Simulation summary

crystal; system; functional; remark; absolute IR intensity A per cell (E-field perpendicular to the surface) [km/mol]
hydroxylated α-cristobalite SiO2(101) (single silanols, 4.9 OH/nm²); "band of the rock of CH3 bonded to C (mixed with the C-C stretch of CH2 bonded to C and Si; wag of CH2 bonded to C and Si; one mode per cell) at the reacting site after the step O-H* + Si(nPr)Cl3 → O-Si(nPr)Cl2* + HCl, cell area 1.6 nm²"; rev-vdW-DF2; "not checked against measurements; the product may have lower forms"; 0.1